- bare RuAl(110), surface Ru atom (bonded to 6 Al and 4 Ru, and to 3 C of the adsorbate; 0.2 Å above the adsorbate-free surface's top heavy atom) beside reacted MgCp2 (split into C5H5Mg (on Al and Ru) and C5H5 (on Ru)), coverage 1.00 per nm²: RPBE ΔSCF on r²SCAN+rVV10 geometries (remark: its lab check passed, but had no case like this; other products may be lower) core-level Ru 3d5/2 binding-energy shift (relative to the substrate's own line) 0.62 eV
- α-cristobalite SiO2 (101) with silanol number αOH = 4.9 nm⁻² (single silanols), Ru atom (in C7H5O2Ru; bonded to 7 C, and to O of the surface) of the adsorbed product of the step O-H* + RuCpEt(CO)2 → O-Ru(C5H5)(CO)2* + C2H6, surface coverage 0.61 nm⁻²: r²SCAN ΔSCF on r²SCAN+rVV10 geometries (remark: not checked against measurements; the product may have lower forms; less sure for a transition metal in a compound) core-level Ru 3d5/2 binding-energy shift (relative to Ru bonded to 8 C in gaseous RuCpEt(CO)2) 1.18 eV, initial-state part of the Ru 3d5/2 shift (relative to Ru bonded to 8 C in gaseous RuCpEt(CO)2) 1.77 eV, final-state (screening) part of the Ru 3d5/2 shift (relative to Ru bonded to 8 C in gaseous RuCpEt(CO)2) -0.59 eV
- bare Ru(0001), Ru atom (in C5H5Ru; bonded to 5 C, and to 3 Ru of the surface) of the adsorbed product of the step RuCp2 → Ru(C5H5)* + C5H5*, coverage 0.99 per nm²: RPBE ΔSCF on r²SCAN+rVV10 geometries (remark: not checked against measurements; the product may have lower forms; less sure for a transition metal in a compound) core-level Ru 3d5/2 binding-energy shift (relative to Ru bonded to 10 C in gaseous RuCp2, after adding the adsorbate-free surface's work function) -1.00 eV